Computed values

Q: What does a mean-field microkinetic model on rev-vdW-DF2 (worse than guessing on published processes) give for thermal ALD of RuAl on Al/Ru-terminated RuAl(110) from [RuCl2(CO)3]2, then Al(C2H5)3 (doses: 10 Pa for 2 s then 100 Pa for 10 s, with 5 s purges) (remark: this model missed its lab check; growth from the precursor alone may be false; the model has no sink for the precursor's carbon, so any that stays limits growth; unlimited, CVD-like growth from an endless supply of gas, off the film's composition, with solid C favoured; the amount may depend on the film's assumed reach)?
A: The net Al growth per cycle (300 °C) is 100 atoms/nm² and the net Ru growth per cycle (300 °C) is 45 atoms/nm².

Q: What does a mean-field microkinetic model on optB88-vdW//rev-vdW-DF2 (worse than guessing on published processes) give for thermal ALD of Ni2Al3 on Al-terminated Ni2Al3(10-11) from Ni(iPr-dad)2, then Al(CH3)2Cl, then H2 (doses: 10 Pa for 2 s then 100 Pa for 10 s then 100 Pa for 10 s, with 5 s purges, iPr-dad: 1,4-diisopropyl-1,4-diazabutadiene) (remark: this model missed its lab check; the precursor already loosens a ligand as it lands; the model has no sink for the precursor's carbon, so any that stays limits growth; saturation is unsure, as dense layers rebuild the surface; no growth of Ni2Al3, with solid C favoured; that may be false, as this functional puts deposition too far uphill)?
A: The net Al growth per cycle (200 °C) is 0.00 atoms/nm², the net Ni growth per cycle (200 °C) is 0.00 atoms/nm², the net Al growth per cycle (300 °C) is 0.00 atoms/nm² and the net Ni growth per cycle (300 °C) is 0.00 atoms/nm².

Task: estimate the result of a mean-field microkinetic model on rev-vdW-DF2 (worse than guessing on published processes) for thermal ALD of CuAl on Al/Cu-terminated η2-CuAl(001) (axes b < c < a) from Cu(acac)2, then AlI3, then H2 (doses: 10 Pa for 2 s then 100 Pa for 10 s then 100 Pa for 10 s, with 5 s purges, acac: acetylacetonate) (remark: this model missed its lab check; growth from the precursor alone may be false; the precursor already loosens a ligand as it lands; the model has no sink for the precursor's carbon, so any that stays limits growth; saturation is unsure, as dense layers rebuild the surface; no growth of CuAl, with solid Al2O3 favoured; that may be false, as this functional puts deposition too far uphill; not yet steady).
Answer: net Al growth per cycle (300 °C) -0.019 atoms/nm² and net Cu growth per cycle (300 °C) -0.018 atoms/nm²

Q: What does a mean-field microkinetic model on RPBE//rev-vdW-DF2 (worse than guessing on published processes) give for thermal ALD of IrAl on Al/Ir-terminated IrAl(110) from IrCp(CO)2, then Al(CH3)3 (doses: 10 Pa for 2 s then 100 Pa for 10 s, with 5 s purges) (remark: this model missed its lab check; the model has no sink for the precursor's carbon, so any that stays limits growth; no growth of IrAl; that may be false, as this functional puts deposition too far uphill)?
A: The net Al growth per cycle (100 °C) is 0.00 atoms/nm² and the net Ir growth per cycle (100 °C) is 0.00 atoms/nm².

Task: estimate the result of a mean-field microkinetic model on rev-vdW-DF2 (worse than guessing on published processes) for thermal ALD of NiAl on Al-terminated NiAl(100) from Ni(CH2CHCH2)Cp, then AlH3(N(CH3)3) (doses: 10 Pa for 2 s then 100 Pa for 10 s, with 5 s purges) (remark: this model missed its lab check; growth from the precursor alone may be false; the precursor already loosens a ligand as it lands; the model has no sink for the precursor's carbon, so any that stays limits growth; saturation is unsure, as dense layers rebuild the surface; by-products leave only because the model's crowding weakens their binding; the cycles deposit an excess of the co-reactant's metal, off the film's composition, with solid AlN favoured).
Answer: net Al growth per cycle (300 °C) 4.7e+06 atoms/nm² and net Ni growth per cycle (300 °C) 3.0 atoms/nm²

Q: What does a mean-field microkinetic model on rev-vdW-DF2 (worse than guessing on published processes) give for thermal ALD of CuAl2 on Al-terminated θ-CuAl2(001) from [Cu(Me-amd)]2, then AlH(CH3)2 (doses: 10 Pa for 2 s then 100 Pa for 10 s, with 5 s purges, Me-amd: N,N'-dimethylacetamidinate) (remark: this model missed its lab check; growth from the precursor alone may be false; the precursor already loosens a ligand as it lands; the model has no sink for the precursor's carbon, so any that stays limits growth; saturation is unsure, as dense layers rebuild the surface; the cycles deposit an excess of the co-reactant's metal, off the film's composition, with solid AlN favoured; the co-reactant alone keeps depositing its own metal)?
A: The net Al growth per cycle (400 °C) is 170000 atoms/nm² and the net Cu growth per cycle (400 °C) is 1.2 atoms/nm².